Simulation summary

DFT (LDA) predicts that rhombohedral IrNiSi₄ (R3̄m) (-0.8% strain applied along the [0001] axis) has a volume of 13.9 Å³ per atom.

DFT-HSE06 predicts that rhombohedral SrCo₃ (R3̄m) (lattice fixed to that of SrCu₃) has a theoretical band gap of 0.00 eV.

rev-vdW-DF2 predicts that monoclinic SnPt₃S₈ (C2/m) (+2.4% (100) biaxial strain, out-of-plane dimension fixed) has a hole mass (harmonic mean over directions) of 0.829 m_e, an energy relative to the unstrained cell of 14.89 meV/atom and a mean in-plane stress, positive in tension of 4.983 GPa.

DFT-PBEsol gives monoclinic ScAsS₂ (C2/c) a volume of 21.2 Å³ per atom.

HSE12s predicts that MnInAl2 (I4/mmm) has a theoretical band gap of 0.00 eV.

DD-RSH-CAM predicts that rhombohedral RbLi₂YCl₆ (R3̄) (lattice fixed to that of RbLi₂BiCl₆) has a theoretical smallest direct gap of 9.069 eV.

DFT (LDA) gives rhombohedral Mn₂MoN (R3̄m) (remark: not the ground state) a net magnetic moment of 0.58 μB per atom.

DFT (LDA) predicts that monoclinic Pd₂NiSi₄ (C2/m) (-1.6% strain applied along the [100] axis) has a density of states within about 0.2 eV of the Fermi level of 0.341 states/eV per atom.